Simulation summary

Sc2ZrNi4Ge4 in Immm, No. 71 / r2SCAN / ρλ product along the least favorable axis 28.8 ×10⁻¹⁶ Ω m²
PrPt4B in P6/mmm, No. 191 / r2SCAN / unscreened Drude ħω_p 4.00 eV / lowest of the three principal unscreened plasma energies 2.89 eV / ħω of the lowest plasmon 12.24 eV / −ε1/ε2 at 633 nm 0.16 / solar absorptance of an opaque sample 39 % / luminous transmittance of a 10 nm thick film 20 %